Calculated properties

compound & symmetry & theory & remark & static dielectric constant \\
\hline
CaIn2As2 & P63/mmc & r2SCAN and r2SCAN+rVV10 & - & 18 \\
Ca3(SeO4)(TeO3)2 & P21 & r²SCAN & - & 9 \\
Cu3TaTe3S & R3m & r2SCAN and r2SCAN+rVV10 & - & 8 \\
CaV2O4 & P21/c & r2SCAN+U and HSE06 & - & 14 \\
ZrS3 & P21/m & r2SCAN and r2SCAN+rVV10 & - & 10 \\
KSn4(PO4)3 & R3c & r²SCAN & - & 7 \\
AlSe & P63/mmc & r2SCAN and r2SCAN+rVV10 & - & 8 \\
CaBiO3 & R3 & r²SCAN & - & 22 \\
KGe3TaO9 & P-6c2 & r²SCAN & - & 10 \\
NH4Co(HCO2)Cl2 & C2/c & r2SCAN+U+rVV10 and HSE06 & - & 6 \\
Sr4Zn3F14 & P-62m & r²SCAN & has imaginary modes & 11 \\
InRuO4 & P2/c & r2SCAN and HSE06 & - & 19 \\
CaMgF4 & C2/c & r²SCAN & - & 7 \\
PbNi(SeO3)2 & Cmc21 & r2SCAN+U and HSE06 & - & 17 \\
Sr3FeO4F & I4/mcm & r2SCAN+U and HSE06 & - & 24 \\
La2MoO6 & I41/acd & r²SCAN & - & 15 \\
Sr3Mn2TaO9 & P-3m1 & r2SCAN+U and HSE06 & - & 30 \\
Rb3Mn2Cl7 & I4/mmm & r2SCAN+U+rVV10 and HSE06 & - & 8 \\
Sr2Ir3O8 & C2/m & PBEsol+U & - & 15 \\
Sn5O2(PO4)2 & P-1 & r²SCAN & - & 10 \\
Rb2Li2SiO4 & P-1 & r²SCAN & - & 8 \\
Ba2CoO4 & Pnma & r2SCAN+U and PBEsol+U & - & 19 \\
PdSeO3 & C2/m & r2SCAN and r2SCAN+rVV10 & - & 7 \\
CaLaCrTiO6 & Pc & r2SCAN+U and HSE06 & - & 28 \\